[r2SCAN meta-GGA] low-density a-InGaZnO4 model with ρ = 5.53 g·cm⁻³, O atom (bonded to 1 In, 1 Ga and 1 Zn; to 2 In, 1 Ga and 1 Zn without the defect; 2.94 Å from the defect) at an O vacancy holding one H (charge +1; as H on metal; the missing O was bonded to 1 In and 2 Ga; nearest metals Ga at 1.7 Å, In at 2.2 Å, Ga at 2.5 Å, Zn at 3.0 Å and Ga at 3.5 Å) (remark: not checked against measurements; a learned potential made the glass; without the cell's charged background, about 0.2 eV higher per unit of positive charge; with the core hole its sign may differ): initial-state O 1s binding-energy shift (relative to its element's mean in the defect-free film) = 0.24 eV, initial-state O 1s binding-energy shift (relative to the same atom without the defect) = -0.09 eV